Simulation summary

At the r²SCAN+rVV10 level, C7H6N4S (No. 2) shows a mean onsite force constant of the carbon atoms of 794 N/m, a mean onsite force constant of the hydrogen atoms of 226 N/m, a mean onsite force constant of the nitrogen atoms of 602 N/m and a mean onsite force constant of the sulfur atoms of 355 N/m.

At the r²SCAN level, Gd2TiO5 (No. 14) shows a mean onsite force constant of the gadolinium atoms of 219 N/m, a mean onsite force constant of the titanium atoms of 556 N/m and a mean onsite force constant of the oxygen atoms of 192 N/m.

At the r²SCAN level, Ti2O(PO4)2 (No. 2) shows a mean onsite force constant of the titanium atoms of 477 N/m, a mean onsite force constant of the phosphorus atoms of 976 N/m and a mean onsite force constant of the oxygen atoms of 342 N/m.

According to r²SCAN, RbZn(SO4)Cl (No. 14) has a mean onsite force constant of the rubidium atoms of 30 N/m, a mean onsite force constant of the zinc atoms of 174 N/m, a mean onsite force constant of the sulfur atoms of 1236 N/m, a mean onsite force constant of the chlorine atoms of 71 N/m and a mean onsite force constant of the oxygen atoms of 367 N/m.

At the r²SCAN level, LiNbO3-type zinc metatitanate (No. 161) shows a mean onsite force constant of the zinc atoms of 137 N/m, a mean onsite force constant of the titanium atoms of 353 N/m and a mean onsite force constant of the oxygen atoms of 201 N/m.

At the r²SCAN level, C-type samaria shows a mean onsite force constant of the samarium atoms of 235 N/m and a mean onsite force constant of the oxygen atoms of 151 N/m.

At the r²SCAN level, Ba3V2O8 (R-3m) shows a mean onsite force constant of the barium atoms of 90 N/m, a mean onsite force constant of the vanadium atoms of 824 N/m and a mean onsite force constant of the oxygen atoms of 218 N/m.

At the r²SCAN level, Lu6RuO12 (No. 148) shows a mean onsite force constant of the lutetium atoms of 219 N/m, a mean onsite force constant of the ruthenium atoms of 517 N/m and a mean onsite force constant of the oxygen atoms of 178 N/m.

At the r²SCAN level, Cu2CdSiSe2S2 (No. 5) shows a mean onsite force constant of the copper atoms of 60 N/m, a mean onsite force constant of the cadmium atoms of 86 N/m, a mean onsite force constant of the silicon atoms of 248 N/m, a mean onsite force constant of the selenium atoms of 146 N/m and a mean onsite force constant of the sulfur atoms of 162 N/m.

According to r²SCAN, Co3Al3Si (No. 166) has a mean onsite force constant of the cobalt atoms of 180 N/m, a mean onsite force constant of the aluminum atoms of 165 N/m and a mean onsite force constant of the silicon atoms of 132 N/m.

At the r²SCAN level, monoclinic HfO2 (P21/c) shows a mean onsite force constant of the hafnium atoms of 381 N/m and a mean onsite force constant of the oxygen atoms of 232 N/m.

According to r²SCAN, RhSnTe (No. 14) has a mean onsite force constant of the rhodium atoms of 191 N/m, a mean onsite force constant of the tin atoms of 146 N/m and a mean onsite force constant of the tellurium atoms of 143 N/m.

According to r²SCAN, Pu2Pd2In (No. 127) has a mean onsite force constant of the plutonium atoms of 86 N/m, a mean onsite force constant of the palladium atoms of 65 N/m and a mean onsite force constant of the indium atoms of 59 N/m.

According to r²SCAN, DyMoB4 (No. 55) has a mean onsite force constant of the dysprosium atoms of 204 N/m, a mean onsite force constant of the molybdenum atoms of 396 N/m and a mean onsite force constant of the boron atoms of 250 N/m.

According to r²SCAN+rVV10, HfSe2 (R-3m) has a mean onsite force constant of the hafnium atoms of 160 N/m and a mean onsite force constant of the selenium atoms of 123 N/m.

According to r²SCAN+rVV10, YBiTe3 (No. 160) has a mean onsite force constant of the yttrium atoms of 103 N/m, a mean onsite force constant of the bismuth atoms of 80 N/m and a mean onsite force constant of the tellurium atoms of 77 N/m.